Computed values

Within HSE06 hybrid DFT, F on O's site next to a vacancy of O in monoclinic HfO2 [P21/c] (charge 0, spin 1/2, on the O site with 4 Hf at a mean 2.20 Å and the O site with 3 Hf at a mean 2.08 Å, about C1 symmetry, nucleus: F with 3 Hf at 2.13 to 2.26 Å, part of the defect, 2.21 Å from the atom with the most spin) (remark: in a test radical the isotropic part was over 25% off the all-electron value) is found to have a principal ¹⁹F hyperfine value (smallest in size) of 9.15 MHz, a principal ¹⁹F hyperfine value (middle in size) of 10.1 MHz, a principal ¹⁹F hyperfine value (largest in size) of 75.4 MHz and a core-polarization part of the isotropic ¹⁹F hyperfine coupling of -12.3 MHz.